Simulation summary

Crystal & Case & Theory & Remark & Average AIM (Bader) charge of Li [e] & Average AIM (Bader) charge of Hf [e] & Average AIM (Bader) charge of Zr [e] & Average AIM (Bader) charge of O [e] \\
\hline
polar o-Hf$_{0.5}$Zr$_{0.5}$O$_2$ with 6.25% of the cations replaced by Li and 4.69% of the O sites left vacant as compensation & σ = 0, single SQS configuration, Hf$_{15}$Zr$_{15}$Li$_2$O$_{61}$ & r²SCAN+rVV10 & the polar phase is strongly distorted & 0.91 & 2.72 & 2.69 & -1.36 \\